When wurtzite GaN doped with 16.7% La on the cation sites ((0001) film, in-plane biaxial strain 0%, a single quasi-random Ga40La8N48 configuration) is calculated with r2SCAN+rVV10 (remark: not checked against measurements), the open-circuit longitudinal sound velocity along the c axis is 6.87 km s⁻¹. We ran DFT-PBEsol on nitrogen on the oxygen site in bixbyite indium(III) oxide (uncharged, spin magnetic moment 1 μ_B) and found that its minimum principal value of the onsite force-constant tensor Φ_ii of the nitrogen atom is 6.2 eV/Å², its on-site IFC of N (intermediate axis) is 9.7 eV/Å² and its on-site IFC of N (stiffest axis) is 17.0 eV/Å². We ran r2SCAN+rVV10 on wz-GaN:Zn,Ti with 16.7% Zn and 16.7% Ti as percentages of all cation sites ((0001) film, -2% epitaxial strain, one Ga32Zn8Ti8N48 SQS supercell, single-domain state) (remark: this method missed its lab check) and found that its effective piezoelectric coefficient d33,f of a clamped film along the film normal is 1.61 pm/V. When one CO2 molecule in methylated silica glass (SiCOH) with three Si atoms per methyl group (simulation cell Si30C10O55H30) (energetically preferred site in one glass model, centered 2.87 Å from the nearest atom of the unperturbed network, closest approach O–H at 2.83 Å, guest at rest) is calculated with r2SCAN+rVV10 (remark: the glass is a bond-switching model), the highest harmonic frequency from the guest-only partial Hessian is 2410 cm^-1, the harmonic wavenumber ν̃ of the 2nd highest guest mode in a rigid glass matrix is 1350 cm^-1, the ω_harm of the guest (3rd highest mode, fixed host) is 650 cm^-1, the 4th highest harmonic frequency of the guest (host atoms fixed) is 630 cm^-1, the 5th highest harmonic frequency of the guest (host atoms fixed) is 130 cm^-1 and the 6th highest harmonic frequency of the guest (host atoms fixed) is 80 cm^-1. We ran CCSD(T)//ωB97X-D3(BJ) on the gas-phase ion-pair formation e⁻ + TaCl(NMe2) → TaCl⁺ + NMe2⁻ + e⁻ (remark: not checked against measurements; a ground state's spin is unsure) and found that its thermodynamic threshold energy at 0 K is 11.33 eV. When the aqueous cleavage of the Si-O bond of SiH(OSiH3)2-OSiH3 (a cluster model of hydrogen silsesquioxane) by water (helped by H3PO4) (3 additional explicit H₂O, etchant at 1 mol L⁻¹, associative reaction path) is calculated with ωB97M-V/SMD//B3LYP-D4 (remark: this method missed its lab check), the ΔE_elec of the reactant complex vs. separated reactants is -37.8 kJ mol⁻¹, the electronic energy of transition state 1 (silicon–oxygen bond formation) referenced to the infinitely separated reactants is -10.6 kJ mol⁻¹, the electronic energy of the adduct intermediate relative to the separated reactants is -12.6 kJ mol⁻¹, the electronic energy change from the separated reactants to the second transition state, in which the Si–O bond is cleaved and 2 H transfers take place is 23.5 kJ mol⁻¹ and the ΔE_el(separated reactants → product complex) is -29.6 kJ mol⁻¹. When the gas-phase dissociative electron attachment e⁻ + SiMe2(NH2) → SiMe2⁻ + NH2 is calculated with ωB97M-V//ωB97X-D3(BJ) (remark: not checked against measurements), the thermodynamic threshold energy at 0 K is 3.00 eV. When TiCp(OMe)3 adsorbed on α-cristobalite SiO2(101) with 4.9 single silanols per nm² (coverage 0.61 per nm², intact) is calculated with rev-vdW-DF2//r2SCAN+rVV10 (remark: the same calculation in r2SCAN+rVV10 missed its lab check), the binding energy to the surface (negative if bound) is -1.11 eV. We ran a mean-field microkinetic model on r2SCAN+rVV10//rev-vdW-DF2 (worse than guessing on published processes) on thermal ALD of Al3Sc on Al/Sc-terminated Al3Sc(111) from Sc(MeCp)3, then AlCl3, then H2 (doses: 10 Pa for 2 s then 100 Pa for 10 s then 100 Pa for 10 s, with 5 s purges) (remark: this model missed its lab check; growth from the precursor alone may be false; the precursor already loosens a ligand as it lands; the model has no sink for the precursor's carbon, so any that stays limits growth; saturation is unsure, as dense layers rebuild the surface; no growth of Al3Sc, with solid ScCl3 favoured; that may be false, as this functional puts deposition too far uphill) and found that its net Al deposition per ALD cycle at 100 °C is 0.00 atoms/nm² and its net Sc deposition per ALD cycle at 100 °C is 0.00 atoms/nm². We ran hybrid DFT (HSE06) on germanium on the silicon site in β-silicon nitride (P63/m) (charge -1, spin 1/2, about Cs symmetry, nucleus: Si with 4 N at 1.65 to 1.74 Å, 3.03 Å from the atom with the most spin, mean of 2 alike) (remark: this charge is never the stable one; the isotropic part lacks core polarization) and found that its eigenvalue of A(²⁹Si) closest to zero is -35.7 MHz, its ²⁹Si principal hyperfine coupling constant (intermediate in magnitude) is -35.8 MHz and its largest-magnitude principal component of A(²⁹Si) is -49.1 MHz. When the reaction HCHO* → HCO* + H* on Ir(211) is calculated with rev-vdW-DF2, the TS C···H distance (bond cleavage) is 1.37 Å, the magnitude of the imaginary vibrational wavenumber at the saddle point, slab kept rigid is 381 cm^-1, the net atomic Bader charges summed over the adsorbate in the transition state is -0.28 e and the zero-point vibrational energy correction to the forward reaction barrier is -0.11 eV. We ran r2SCAN+rVV10 on the band of the bend of OH bonded to two Hf (mixed with the Hf-O stretch of OH bonded to two Hf; the 4th highest in wavenumber of 5 such; one mode per cell) at the reacting site after the step O-HfCl3* + H2O → O-HfCl2(OH)* + HCl (earlier: HfCl4 binds at O-H and loses Cl as HCl) on hydroxylated (-111) face of monoclinic-phase HfO2 with singly coordinated OH at 2.3 nm⁻² and bridging OH at 2.3 nm⁻² (1.3 nm² surface cell) (remark: not checked against measurements; the product may have lower forms) and found that its out-of-plane IR intensity per cell is 3.6 km/mol. When ferroelectric orthorhombic (Pca2_1) HfO2(111) sandwiched between short-circuited Pt(111) electrodes (single-domain film of 6 cation layers, sharp interfaces, fcc Pt electrodes strained to the film lattice, P relative to cubic fluorite) is calculated with PBEsol with a finer k-mesh on r2SCAN+rVV10 geometries (remark: the same calculation in r2SCAN+rVV10 missed its lab check; an electrode reconstructed; includes any change in the interface's bonding), the n-type SBH difference between polarization states (away from minus toward the electrode) is -0.12 eV. We ran PBEsol on HSE06 geometries on the complex formed by a substitutional antimony impurity and carbon in an interstitial position in c-silicon (charge 0, spin 1/2, about Cs symmetry, nucleus: Si with 1 C at 1.77 Å and 2 Si at 2.29 Å, with the most spin) (remark: the isotropic part lacks core polarization) and found that its A_iso(²⁹Si) is -80.3 MHz and its silicon-29 dipolar hyperfine coupling constant (A∥ − A_iso)/2 is -29.6 MHz. We ran optB88-vdW//rev-vdW-DF2 on a layer of O adatoms on C54-TiSi2(131) with Si/Ti termination (lattice constants a < b < c) (supercell area of 1.11 nm²) (remark: not checked against measurements; the surface itself rearranges) and found that its average formation energy per adsorbed species at 8.1 per square nanometre, relative to O2 in the gas phase is -4.09 eV and its average formation energy per adsorbed species at 10.9 per square nanometre, relative to O2 in the gas phase is -4.02 eV. We ran r2SCAN+rVV10 on the reaction SiMe2Cl2 → C2H5Cl2Si* + H* (by C-H scission; SiMe2Cl2 = dichlorodimethylsilane) on bare Ru(0001) slab (surface cell area 1.01 nm²) (remark: not checked against measurements) and found that its reaction energy before product desorption, relative to the separated reactants, with the surface annealed is -1.48 eV. We ran rev-vdW-DF2 on the reaction Co(EtCp)2* → Co(EtCp)* + (EtCp)* on Al/Co-terminated CoAl(110) (remark: this method missed its lab check; DFT didn't follow the whole path) and found that its barrier height from the adsorbed reactant to the transition state is 1.16 eV and its transition-state level on the energy profile, with the gas-phase reactant as zero is -0.57 eV. We ran hybrid DFT (HSE06) on the complex formed by gallium on the zinc site and a vacancy on the indium sublattice in IGZO (P2/m) (Ga and Zn ordered in rows, charge -1, spin 1/2, on the In site with 6 O at a mean 2.19 Å, about Cs symmetry, nucleus: In with 6 O at 2.11 to 2.29 Å, 3.97 Å from the atom with the most spin, mean of 2 alike) and found that its ¹¹⁵In nuclear quadrupole coupling constant is -136 MHz, its EFG asymmetry parameter η is 0.33 and its Voronoi spin population of the atom is 0.000 electrons. When a C atom (bonded to 3 H and C; one of 2 alike) of intact adsorbed acetylacetone (enol) on TiN(100) (clean surface) (0.86 nm⁻² coverage) is calculated with PBEsol ΔSCF on r2SCAN+rVV10 geometries (remark: its lab check passed, but had no case like this; the hole is probably overscreened in this small cell), the C 1s binding energy (referenced to the Fermi level, calibrated to one measured line) is 285.21 eV. When bis(diethylamino)silane adsorbed on a full inhibitor layer of aniline (bound by aniline → C6H6N* + ½ H2; 2.6 per nm²), less one molecule per cell, on bare Mo(110) slab (surface cell area 1.54 nm²) is calculated with transition-state theory on optB88-vdW//r2SCAN+rVV10 (remark: not checked against measurements; with estimated vibrations), the Arrhenius activation energy for molecular desorption (250 °C) is 2.65 eV, the log10 k_des (k_des in s⁻¹) for desorption of the intact molecule at 150 °C is -11.4, the log10 k_des (k_des in s⁻¹) for desorption of the intact molecule at 250 °C is -5.3 and the log10 k_des (k_des in s⁻¹) for desorption of the intact molecule at 350 °C is -1.2. When the [Co(OH)4(H2O)2]⁻ anion in water (singlet octahedral complex) is calculated with B3LYP-D4/C-PCM with no outer waters, the shortest distance from Co to a coordinated hydroxide oxygen is 1.874 Å, the maximum Co–OH bond distance is 1.912 Å and the Co–OH2 bond length is 2.033 Å. We ran r2SCAN+rVV10 on wz-AlN:Mg,Ge with 25% Mg and 25% Ge as percentages of all cation sites (cell and ions relaxed to zero stress, single Al24Mg12Ge12N48 SQS cell) and found that its clamped static relative permittivity perpendicular to the c axis is 8.51 and its ε_zz (static, z ∥ c) at constant strain is 9.64. We ran ωB97M-V//ωB97X-D3(BJ) on an intermediate of the gas-phase ligand exchange Ru(C2H5)Cp(CO)2 + Al(CH3)3 → Ru(CH3)Cp(CO)2 + Al(C2H5)(CH3)2 (singlet, both breaking and forming bonds present) (remark: not checked against measurements) and found that its H − H(separated reactants) at 298 K is 114.1 kJ mol⁻¹. We ran ωB97M-V//ωB97X-D3(BJ) on the fragmentation of gas-phase ReO(NH2)⁺ to NH2⁺ and neutral ReO (remark: not checked against measurements; a ground state's spin is unsure; lacks the spin-orbit correction) and found that its dissociation energy at 0 K is 7.32 eV. We ran HSE06 on r2SCAN geometries on an In atom (with a share of the trapped electrons; neighbours O at 2.13, 2.13, 2.22, 2.52 and 2.63 Å; nearest metal In at 3.15 Å; 1.77 Å from the defect) at an O vacancy (charge 0; the missing O was bonded to 3 In; nearest metals In at 1.8 Å, In at 1.8 Å, In at 2.1 Å, Ga at 3.6 Å and Zn at 3.7 Å) in a-InGaZnO (In:Ga:Zn = 3:1:2) (remark: such values missed their lab check, which had only other elements; a learned potential made the glass) and found that its indium-115 quadrupolar coupling C_Q is 189 MHz and its EFG asymmetry parameter η is 0.72. When the aqueous cleavage of the Si-O bond of Si(OH)3-OSi(OH)3 (a cluster model of SiO2) by water (helped by ethylenediamine) (3 further explicit waters, etchant at 1 mol/L, associative path) is calculated with r2SCAN-D4/SMD//B3LYP-D4 (remark: this method missed its lab check), the ΔG‡ at 25 °C (maximum rise in G from the reactants or any prior minimum) is 49.2 kJ mol⁻¹ and the log10 of the per-bond transition state theory rate in s⁻¹ at 25 °C in 1 M etchant is 4.2. When the complex formed by oxygen in an interstitial position and oxygen in an interstitial position in 4H-silicon carbide (P63mc) (4H, q = +1, S = 1/2, approx. Cs point group) is calculated with DD-PBE0 on HSE06 geometries (remark: this charge is never the stable one), the total net spin on carbon atoms is 0.84 electrons, the total net spin on oxygen atoms is 0.07 electrons and the total net spin on silicon atoms is 0.09 electrons. We ran hybrid DFT (HSE06) on F on O's site next to a vacancy of O in alpha-Al2O3 (R-3c) (charge 0, spin 1/2, about C1 symmetry, nucleus: Al with 3 O at 1.87 to 2.05 Å, with the most spin) and found that its e²qQ/h of ²⁷Al is -12.5 MHz, its EFG asymmetry parameter η is 0.88, its Voronoi spin population of the atom is 0.249 electrons, its integrated s spin density inside the atomic PAW sphere is 0.012 electrons, its p-projected spin magnetization within the atom's PAW sphere is 0.080 electrons and its d-orbital spin population in the atom's PAW sphere is 0.022 electrons. When a Zn atom (bonded to 4 O; 3.52 Å from the defect) at interstitial H (charge +1; as a hydroxyl; nearest metals Zn at 2.5 Å, Zn at 2.7 Å, In at 2.7 Å, Zn at 2.7 Å and Ga at 2.8 Å) in a-InGaZnO (In:Ga:Zn = 1:3:6) is calculated with LAK on r2SCAN geometries (remark: such values missed their lab check; a learned potential made the glass; includes a lasting rearrangement of the glass), the ⁶⁷Zn NQCC (C_Q) is -29.5 MHz. When wurtzite GaN doped with 16.7% Y on the cation sites ((0001) film, in-plane biaxial strain +2%, a single quasi-random Ga40Y8N48 configuration) is calculated with r2SCAN+rVV10, the average Z*_Born(Ga) for directions perpendicular to c is 2.70 e, the Z*_33(Ga), mean, with axis 3 along c is 2.77 e, the average Z*_Born(Y) for directions perpendicular to c is 3.17 e, the Z*_33(Y), mean, with axis 3 along c is 3.57 e, the average Z*_Born(N) for directions perpendicular to c is -2.78 e and the Z*_33(N), mean, with axis 3 along c is -2.91 e. We ran hybrid DFT (HSE06) on lead on the indium site in cubic indium(III) arsenide (F-43m) (remark: this method missed its lab check) and found that its maximum stable charge state, q_max is 1 e and its lowest charge state that is stable is 0.00 e. We ran HISS + transition-state theory with a kT/h prefactor on a Si dangling bond (three Si back bonds) near the interface of HfO2/SiO2/Si(001) (0.4 Å into the Si from interface 1, the upper (001) face of Si against SiO2, total charge +1, reaction: Si-H + H on an anion → bare Si + H2) (remark: one path at one site in one model; the products have a lower arrangement; the same calculation in HSE06 missed its lab check) and found that its log10 of the ZPE-corrected reverse rate constant in s⁻¹ at 125 °C is 1.8 and its log10 of the ZPE-corrected reverse rate constant in s⁻¹ at 400 °C is 6.6.